Computed values

Within r2SCAN, the neutral C_Ni defect in nickel carbide (Ni3C) in #182 (in the nickel-rich limit, using a cell of 24 atoms) is found to have an E_form of 2.98 eV. Within PBEsol, the neutral V_Ge defect in LaZrNi2Ge2 in #164 (relative to the pure elements, supercell of 24 atoms) is found to have an E_form of 3.23 eV. A neutral Pt-on-Pd antisite (site 7 of 7) in PtPd14Bi in Amm2 (32-atom cell, from the pure elements) was studied in PBEsol, where its E_form equals 0.04 eV. Within PET-OMat-S (machine-learned potential), the neutral In_Ga defect (site 1 of 2) in InGa2AlAs4 in #6 (relative to the pure elements, supercell of 32 atoms) is found to have an E_form of 0.26 eV. Within r2SCAN, a neutral Pt vacancy (5-fold site) in Zr2RuPt3Si4 in P-4m2 (30-atom cell, from the pure elements) is found to have an E_form of 3.37 eV. The neutral Y_Ag defect in YAgAl in #187 (relative to the pure elements, supercell of 36 atoms) was studied in AM05 (remark: doubtful: it includes the strain energy of another functional's geometry), where its E_form equals 1.31 eV. A neutral Cl vacancy (2-fold site) in KMgCl3 in P4/mbm (40-atom cell, from the pure elements) was studied in PBEsol, where its E_form equals 4.41 eV. The neutral V_Al defect in LaScAl2 in #225 (relative to the pure elements, supercell of 64 atoms) was studied in r2SCAN+SOC, where its E_form equals 1.10 eV. Within HSE06, the neutral V_Sr defect (3-fold site) in Sr5BiAs2 in #140 (relative to the pure elements, supercell of 32 atoms) (remark: doubtful: it includes the strain energy of another functional's geometry) is found to have an E_form of 1.68 eV. The neutral In_Ga defect (site 2 of 2) in InGa4AlSb6 in #3 (relative to the pure elements, supercell of 24 atoms) was studied in r2SCAN, where its E_form equals 0.08 eV. Within HSE06, a neutral Zn-on-Cd antisite (site 2 of 3) in Cd3Hg2ZnTe6 in P1 (36-atom cell, from the pure elements) (remark: doubtful: it includes the strain energy of another functional's geometry) is found to have an E_form of -0.11 eV. The neutral Hf_La defect in LaHfP2 in #166 (relative to the pure elements, supercell of 28 atoms) was studied in r2SCAN, where its E_form equals 1.90 eV. The neutral V_Al defect (site 2 of 3) in InGaAl3P5 in #1 (relative to the pure elements, supercell of 40 atoms) was studied in PBEsol (remark: doubtful), where its E_form equals 4.90 eV. Within LAK, the neutral V_Mo defect in TiMoAlC in #186 (relative to the pure elements, supercell of 32 atoms) (remark: doubtful: it includes the strain energy of another functional's geometry) is found to have an E_form of 3.21 eV. The neutral V_Si defect in Cr6InSi in #200 (relative to the pure elements, supercell of 32 atoms) was studied in PBEsol, where its E_form equals 4.51 eV. Within LDA, the neutral Co_Ni defect in CuCoNiS4 in #74 (relative to the pure elements, supercell of 28 atoms) (remark: doubtful: it includes the strain energy of another functional's geometry) is found to have an E_form of -0.39 eV. The neutral V_Cu defect in Mg3Y3AuCu2 in #157 (relative to the pure elements, supercell of 27 atoms) was studied in r2SCAN, where its E_form equals 1.04 eV. Within r2SCAN, the neutral V_C defect (site 2 of 5) in Ti3TaWC5 in #160 (relative to the pure elements, supercell of 40 atoms) is found to have an E_form of 0.98 eV. Within r2SCAN, the neutral Tl_i defect in HgTl2F2 in #139 (relative to the pure elements, supercell of 25 atoms) is found to have an E_form of 1.25 eV. The neutral O_i defect in MgSc2MoO6 in #146 (relative to the pure elements, supercell of 40 atoms) was studied in r2SCAN+rVV10 (remark: doubtful: it includes the strain energy of another functional's geometry), where its E_form equals -1.47 eV. A neutral H interstitial in RbKI2O6 in Pm (30-atom cell, from the pure elements) was studied in HSE06, where its E_form equals 2.50 eV. Within MACE-MPA-0 (machine-learned potential), the neutral Au_Si defect in V6AuSi in #200 (relative to the pure elements, supercell of 32 atoms) is found to have an E_form of 1.46 eV. Within rev-vdW-DF2, the neutral V_Au defect (4-fold site) in Sr2Au3Zn4Sn in #115 (relative to the pure elements, supercell of 30 atoms) (remark: doubtful: it includes the strain energy of another functional's geometry) is found to have an E_form of 1.04 eV. The neutral Cd_Zn defect (site 1 of 2) in Cd2ZnS2Se in #8 (relative to the pure elements, supercell of 24 atoms) was studied in r2SCAN+rVV10 (remark: doubtful: it includes the strain energy of another functional's geometry), where its E_form equals 0.15 eV.